An indium-for-mercury substitution in HgKC2N2I [Cmcm, No. 63] (on 1 of 6 sublattice sites) was studied in GGA-PBEsol, where its substitution energy equals 1.1 eV.

A germanium-for-gallium substitution in Ga2CdO4 [P-42m, No. 111] (on 1 of 8 sublattice sites) was studied in PET-OMat-S (machine-learned potential), where its substitution energy equals 1.0 eV.

Within r²SCAN+SOC, an indium-for-tin substitution in Hg3SnSe4 [I-42m, No. 121] (on 1 of 4 sublattice sites) (remark: doubtful: it includes the strain energy of another functional's geometry) is found to have a substitution energy of -0.8 eV.

Ga substituting for Si in Co3Si [I4/mcm] (1 in 8) was studied in HSE06 hybrid DFT (remark: doubtful: it includes the strain energy of another functional's geometry), where its substitution energy equals -0.6 eV.

A barium-for-strontium substitution in Al2InMgSr [Imm2, No. 44] (on 1 of 9 sublattice sites) was studied in r²SCAN+SOC, where its substitution energy equals 0.0 eV.

Within r2SCAN meta-GGA, an indium-for-aluminum substitution in AlWNb2C2 [P63mc, No. 186] (on 1 of 8 sublattice sites) is found to have a substitution energy of 0.6 eV.

An iron-for-nickel substitution in L12 Ni3Pt (on 1 of 24 sublattice sites) was studied in GGA-PBEsol, where its substitution energy equals -0.4 eV.

A manganese-for-cobalt substitution (next to 5 Si and 3 V) in Co2VSi3 [R3m, No. 160] (on 1 of 8 sublattice sites) was studied in MACE-MPA-0 (machine-learned potential), where its substitution energy equals 0.5 eV.

Hf substituting for Pd (site 1 of 2) in D022 NbPd3 [I4/mmm] (1 in 27) was studied in rVV10 (remark: doubtful: it includes the strain energy of another functional's geometry), where its substitution energy equals 0.2 eV.

A tin-for-aluminum substitution in AlNiCo2 [P4/mmm, No. 123] (on 1 of 8 sublattice sites) was studied in GGA-PBEsol, where its substitution energy equals 1.2 eV.

A hafnium-for-tantalum substitution (site 2 of 2) in WNbTa2Si8 [P2/m, No. 10] (on 1 of 8 sublattice sites) was studied in r²SCAN+D3(BJ)+SOC (remark: doubtful: it includes the strain energy of another functional's geometry), where its substitution energy equals 0.5 eV.

Within HSE06 hybrid DFT, Se substituting for As in AlAs [P42/mnm] (1 in 16) (remark: doubtful: it includes the strain energy of another functional's geometry) is found to have a substitution energy of 0.8 eV.

Within DFT-LDA, an indium-for-gallium substitution (6-fold site) in Ga3Ir2Ba [Cmcm, No. 63] (on 1 of 12 sublattice sites) (remark: doubtful: it includes the strain energy of another functional's geometry) is found to have a substitution energy of 0.8 eV.

Within r²SCAN+D4, a selenium-for-chlorine substitution in AuRb2Cl [R-3m, No. 166] (on 1 of 7 sublattice sites) is found to have a substitution energy of 3.3 eV.

Within GGA-PBEsol, a sodium-for-aluminum substitution in gamma′-AlPt3 (on 1 of 8 sublattice sites) is found to have a substitution energy of 2.7 eV.

Within r2SCAN meta-GGA, a cadmium-for-gallium substitution (site 3 of 6) in ordered In0.25Ga0.75N [P3m1, No. 156] (on 1 of 18 sublattice sites) is found to have a substitution energy of 3.5 eV.